First-principles data

According to PBEsol, NZr (P-62m, #189) has a density of states within about 0.2 eV of the Fermi level of 0.676 states/eV per atom.
According to optB86b-vdW, Ge3Y (Cmcm, #63) (-1% strain applied along the [010] axis) has a density of states within about 0.2 eV of the Fermi level of 0.319 states/eV per atom.
According to MS2, IrCu4Al3 (P3m1) has a density of states within about 0.2 eV of the Fermi level of 0.338 states/eV per atom.
According to PBEsol, CrMo2O6Ta (R3, #146) (remark: doubtful) has a density of states within about 0.2 eV of the Fermi level of 0.377 states/eV per atom, a spin polarisation near the Fermi level of -13.07 %, a shear modulus (Hill average) of 86.83 GPa, a Young's modulus (Hill average) of 231.4 GPa, an elastic constant C11 of 265.8 GPa and an elastic constant C12 of 170.8 GPa.
At the LAK level, ordered ZrS0.5Se0.5Te (P3m1, #156) (under uniaxial strain of +1.6% in the [11-20] direction, other dimensions fixed) shows a density of states within about 0.2 eV of the Fermi level of 0.421 states/eV per atom.
At the r²SCAN level, AgGaZr4 (I422, #97) (-0.8% strain applied along the [100] axis) shows a density of states within about 0.2 eV of the Fermi level of 1.041 states/eV per atom, an energy relative to the unstrained cell of 0.418 meV/atom and a uniaxial stress, positive in tension of -0.682 GPa.
At the rSCAN level, HfMgPtZn (F-43m, #216) shows a density of states within about 0.2 eV of the Fermi level of 0.434 states/eV per atom and a mean Fermi velocity of 4.589 10⁵ m/s.
According to TM, La2Rh (R-3m, #166) has a density of states within about 0.2 eV of the Fermi level of 1.066 states/eV per atom and a mean Fermi velocity of 3.662 10⁵ m/s.
According to HSE06, Ni2ScTi (P4/mmm, #123) has a density of states within about 0.2 eV of the Fermi level of 0.640 states/eV per atom and a mean Fermi velocity of 4.493 10⁵ m/s.
At the HSE06 level, Pt2RhZn (Cmmm, #65) ((001) in-plane biaxial strain of -4.5%) (remark: doubtful) shows a density of states within about 0.2 eV of the Fermi level of 0.561 states/eV per atom.
According to LDA, AuMoZr2 (Fm-3m, #225) (+3% (001) biaxial strain, out-of-plane dimension fixed) has a density of states within about 0.2 eV of the Fermi level of 0.839 states/eV per atom and a mean Fermi velocity of 3.787 10⁵ m/s.
At the optB88-vdW level, MoTa2 (P4/mmm, #123) shows a density of states within about 0.2 eV of the Fermi level of 0.945 states/eV per atom.
According to r2SCAN+rVV10, MnPtNi4 (Cmmm) (+1.5% uniaxial strain along [100]) has a density of states within about 0.2 eV of the Fermi level of 0.724 states/eV per atom, a spin polarisation near the Fermi level of -50.09 % and a largest spin moment on one atom of 3.812 μB.
At the r2SCAN+rVV10 level, Si2Te3 (R-3m, #166) shows a density of states within about 0.2 eV of the Fermi level of 0.440 states/eV per atom.
According to r²SCAN, Cu2NiSc3 (Cmmm, #65) ((001) in-plane biaxial strain of -3%) has a density of states within about 0.2 eV of the Fermi level of 0.644 states/eV per atom and a mean in-plane stress, positive in tension of -4.737 GPa.
According to LDA, ordered Ge0.8Si0.2 (I4/mmm, #139) has a density of states within about 0.2 eV of the Fermi level of 0.381 states/eV per atom.
According to LAK, CaGe2Ni2 (I4/mmm, #139) has a density of states within about 0.2 eV of the Fermi level of 0.620 states/eV per atom.
According to vdW-DF3-opt1, MgLaZnIn2 (I4mm) has a density of states within about 0.2 eV of the Fermi level of 0.303 states/eV per atom.
At the PBEsol level, AuCa4Cu3Ga2 (Cm, #8) ((001) in-plane biaxial strain of -1%) shows a density of states within about 0.2 eV of the Fermi level of 0.517 states/eV per atom, an energy relative to the unstrained cell of 1.511 meV/atom and a mean in-plane stress, positive in tension of -1.237 GPa.
According to PBEsol, CGe2LaMo2 (P4/mmm, #123) has a density of states within about 0.2 eV of the Fermi level of 0.518 states/eV per atom, a shear modulus (Hill average) of 99.98 GPa, a Young's modulus (Hill average) of 250.7 GPa, an elastic constant C11 of 380.1 GPa, an elastic constant C12 of 82.74 GPa and an elastic constant C13 of 86.99 GPa.
At the r²SCAN level, LaPdBi2 (P4/nmm) shows a density of states within about 0.2 eV of the Fermi level of 0.625 states/eV per atom.
According to HISS, AlPRu2 (P4/mmm, #123) has a density of states within about 0.2 eV of the Fermi level of 0.122 states/eV per atom.
At the HSE06 level, RhRu (Pm-3m) (on the lattice of RhAl) shows a density of states within about 0.2 eV of the Fermi level of 1.423 states/eV per atom and a mean Fermi velocity of 4.177 10⁵ m/s.
According to HSE06, In3Pb (Pm-3m, #221) (remark: doubtful) has a density of states within about 0.2 eV of the Fermi level of 0.318 states/eV per atom and a mean Fermi velocity of 13.41 10⁵ m/s.